First-principles data

At the DFT-HSE06 level, HgSiSb2 in #122 shows a calculated direct band gap of 0.10 eV.
At the PBE0 level, YLa3O6 in #148 shows a calculated direct band gap of 6.11 eV, a calculated band gap with SOC of 6.09 eV, a crystallographic density Dx of 5.75 g cm⁻³ and a formation energy ΔEcp relative to the most competing phases of 2 meV per atom.
According to DFT-HSE06, MoLaN3 in #15 has a calculated direct band gap of 3.10 eV.
At the DFT-HSE06 level, ZnCaTeS in #156 shows a calculated direct band gap of 2.50 eV and a calculated band gap with SOC of 2.22 eV.